Calculations on ScAlO3 [R3c] with PBE yield a lowest optical phonon at the zone centre (negative if imaginary) of 230.4 cm⁻¹.
With Stillinger-Weber (force field), we obtain for wurtzite CdSe [P63mc] (+1.5% biaxial strain in the (0001) plane) a lowest optical phonon at the zone centre (negative if imaginary) of 73.38 cm⁻¹.